r2SCAN meta-GGA predicts that the 21 O atoms (those within 4 Å of the defect) at an O vacancy holding one H (charge +1; as H on metal; the missing O was bonded to 1 In and 2 Zn; nearest metals Zn at 1.8 Å, In at 2.2 Å, Zn at 2.3 Å, In at 2.8 Å and Ga at 3.1 Å) in amorphous InGaZnO4 cooled from the melt at 270 K/ps (remark: not checked against measurements; a learned potential made the glass; includes a lasting rearrangement of the glass; without the cell's charged background, about 0.2 eV higher per unit of positive charge) has a mean O 1s binding energy shift in the initial-state approximation, relative to the same atoms without the defect of 0.10 eV.